First-principles data

crystal	symmetry	case	theory	remark	surface energy γ [J/m2]
MgCu2SiS2Se2(110)	Fmm2, orthorhombic	thickness t = 8.3 Å	DFT (LDA)	doubtful: it includes the strain energy of another functional's geometry	0.98